According to WC, AlB2-type VB2 in P6/mmm has a density of states within about 0.4 eV of the Fermi energy of 0.398 states/eV per atom.
At the DFT-PBEsol level, trigonal In1 Pd9 Sb2 in P$\bar{3}$m1, No. 164 (+6.75% shear deformation between [0001] and [1$\bar{1}$00]) shows a density of states within about 0.4 eV of the Fermi energy of 0.389 states/eV per atom, a strain energy per atom of 11.23 meV per atom and a shear stress component of 3.185 GPa.
According to DFT-PBEsol, B2 CoTi in Pm$\bar{3}$m, No. 221 has a density of states within about 0.4 eV of the Fermi energy of 1.158 states/eV per atom, a DOS spin polarization near E$_{F}$ of 10.29 %, a maximum zone-centre vibrational frequency of the computational cell of 282.5 1/cm and a largest single-site spin moment (m$_{max}$) of 0.729 μB.
At the AM05+SOC level, orthorhombic Al1 Co2 Si1 in Immm, No. 71 shows a density of states within about 0.4 eV of the Fermi energy of 0.530 states/eV per atom, a largest single-site spin moment (m$_{max}$) of 0.552 μB and a maximum magnitude of the site-projected orbital moment of 0.017 μB.